DFT results

DFT-r2SCAN run on YbPb₃, (111) slab, roughly 8 Å in thickness, outermost Pb sites occupied by Sn finished: electron work function = 3.85 eV
DFT-r2SCAN run on Sc3Au2Cu (P4/mmm), (101) surface, 6.3 Å film finished: electron work function = 3.42 eV